First-principles data

At the B3LYP-D4/C-PCM level, the transition state in the aqueous oxidation of the Si-Si bond of SiH-Si at a corner of a ten-atom cage cut from silicon and capped with H, as on a (111) face (a cluster model of silicon) by H2O2 with HF (3 further explicit waters, etchant at 1 mol/L, its parts already together, one-step oxidation; at this point: 2 Si-O bonds form, Si-Si breaks, O-O breaks and 4 H transfers) shows a Si-Si distance (bond to the leaving group) of 2.471 Å, a magnitude of the imaginary frequency of 526 cm-1, a Si-O distance (forming bond) of 2.538 Å and an angle between the forming bond and the bond to the leaving group of 42 degrees.
According to B3LYP-D4/C-PCM, the third TS in breaking the Si-Si bond of the silicon model cluster Si(OH)3-Si(SiH3)3 with OH⁻ ions in water (3 further explicit waters, etchant at 1 mol/L, associative path; at this point: H transfer) has a Si-Si distance (bond to the leaving group) of 4.039 Å and a magnitude of the imaginary frequency of 1604 cm-1.
According to B3LYP-D4/C-PCM, the third transition state in the aqueous cleavage of the Si-Si bond of SiH2(OH)-SiH3 (a cluster model of silicon) by water (helped by NH3) (3 further explicit waters, etchant at 1 mol/L, associative path; at this point: H transfer) has a Si-Si distance (bond to the leaving group) of 4.033 Å and a magnitude of the imaginary frequency of 1046 cm-1.
At the B3LYP-D4/C-PCM level, the fourth transition state in the aqueous oxidation of the Si-Si bond of SiF3-SiH3 (a cluster model of silicon) by HO2⁻ (3 further explicit waters, etchant at 1 mol/L, multistep oxidation; at this point: Si-O forms, Si-Si breaks, O-O breaks and H transfer) shows a Si-Si distance (bond to the leaving group) of 2.457 Å and a magnitude of the imaginary frequency of 419 cm-1.
According to B3LYP-D4/C-PCM, the second intermediate on the aqueous OH⁻ pathway for breaking the Si-Si bond of the Si(SiH3)(OH)2-SiH3 silicon cluster (6 further explicit waters, etchant at 1 mol/L, associative path; at this point: with the bond broken and a new group on the center) has a Si-Si distance (bond to the leaving group) of 4.109 Å.
At the B3LYP-D4/C-PCM level, the third transition state in the aqueous cleavage of the Si-Si bond of SiH(OH)-SiH2 in the ring SiH(OH)(SiH2)5 (a cluster model of amorphous silicon) by HF2⁻ (3 further explicit waters, etchant at 1 mol/L, associative path; at this point: 3 H transfers) shows a Si-Si distance (bond to the leaving group) of 4.069 Å and a magnitude of the imaginary frequency of 930 cm-1.
At the B3LYP-D4/C-PCM level, the first transition state in the aqueous cleavage of the Si-Si bond of SiF3-SiH2CH3 (a cluster model of carbon-doped silicon) by water (3 further explicit waters, in pure water, associative path; at this point: Si-O forms) shows a Si-Si distance (bond to the leaving group) of 2.335 Å, a magnitude of the imaginary frequency of 123 cm-1, a Si-O distance (forming bond) of 2.244 Å and an angle between the forming bond and the bond to the leaving group of 81 degrees.
At the B3LYP-D4/C-PCM level, the reaction intermediate of H2SO5-driven oxidation of the Si-Si bond of SiF3-SiH3, a molecular cluster model of silicon, in water (3 further explicit waters, etchant at 1 mol/L, its parts already together, multistep oxidation; at this point: adduct) shows a Si-Si distance (bond to the leaving group) of 2.362 Å, a Si-O distance (new bond) of 1.848 Å and an angle between the new bond and the bond to the leaving group of 85 degrees.
According to B3LYP-D4/C-PCM, the first intermediate in the aqueous cleavage of the Si-Si bond of Si(OH)-Si at a corner of a ten-atom cage cut from silicon and capped with H, as on a (111) face (a cluster model of silicon) by water (helped by H3PO4) (3 further explicit waters, etchant at 1 mol/L, associative path; at this point: adduct) has a Si-Si distance (bond to the leaving group) of 2.892 Å.